Simulation summary

- Rb2CoF4 [No. 139]: r²SCAN+rVV10 theoretical density 4.44 g/cm3, energy relative to the most stable decomposition products -20 meV atom⁻¹, cohesive energy per atom 4.20 eV atom⁻¹